DFT results

* rhombohedral La4Co2Cu (R-3m): PBEsol formation energy per atom -0.01 eV atom⁻¹
* CrV3P4 (Pm): HSE06 (remark: doubtful: it includes the strain energy of another functional's geometry) formation energy per atom -0.72 eV atom⁻¹
* triclinic Y2CBrCl (P1): PET-OMAD-S+D3(BJ) (machine-learned potential) formation energy per atom -1.61 eV atom⁻¹
* Au4Cu3Zn (I4/mmm): PBEsol formation energy per atom -0.11 eV atom⁻¹